[DFT-HSE06] AlTiTa [P4/nmm, No. 129], at the lattice parameters of MgTiTa: density of states within about 0.2 eV of the Fermi level = 0.859 states/eV per atom
[LAK] TiVW2 [P4/mmm, No. 123]: density of states within about 0.2 eV of the Fermi level = 1.246 states/eV per atom, mean Fermi velocity = 4.264 10⁵ m/s
[DFT-HSE06] Zr4NiSn [I422, No. 97]: density of states within about 0.2 eV of the Fermi level = 0.897 states/eV per atom
[sX-LDA] Sc3Te2Se [P-3m1, No. 164], uniaxial [0001] strain of -4.5%: density of states within about 0.2 eV of the Fermi level = 0.534 states/eV per atom